Calculations on FeAlBP3O12 in #173 (temperature: 300) with Boltzmann equation in PET-OMat, on a structure that the potential relaxed and DFT didn't (remark: without scattering by spins) yield an average phonon thermal conductivity at room temperature from Boltzmann transport with an ML potential of 4.96 W/m·K, a largest eigenvalue of the κl tensor at room temperature (MLIP + BTE) of 6.29 W/m·K, a smallest eigenvalue of κ_lat (ML potential, phonon BTE, T = 300 K) of 4.29 W/m·K, a ratio of κL along the most conductive direction to that along the least conductive at room temperature (Boltzmann transport, ML interatomic potential) of 1.47, an isotopically pure mean κL at room temperature (MLIP, BTE) of 4.97 W/m·K and a κ_lat (a axis, 300 K, MLIP-BTE) of 4.29 W/m·K.
With r²SCAN+rVV10, we obtain for ScAsSe3 in #62 (temperature: 300) a largest principal value of the r2SCAN BTE lattice thermal conductivity tensor at room temperature of 7.84 W/m·K, an isotopically pure average lattice thermal conductivity at room temperature (r2SCAN, BTE) of 4.01 W/m·K, a proportion of heat-carrying phonon scattering due to four-phonon interactions in an r2SCAN BTE calculation at room temperature of 4.8 %, a MFP below which phonons contribute 50% of κ_lat at room temperature (r²SCAN, BTE) of 43.2 nm, a κL along a at room temperature (BTE, r2SCAN) of 2.45 W/m·K and a κ_lat,b (300 K, BTE, r2SCAN) of 7.84 W/m·K.